DFT-HSE06 run on AlRu4Ti5 (101) surface (No. 123), 12.0 Å film finished: electron work function = 3.65 eV
DFT-HSE06 run on NiLaGe (11-20) surface (No. 194), 4.1 Å film finished: electron work function = 3.78 eV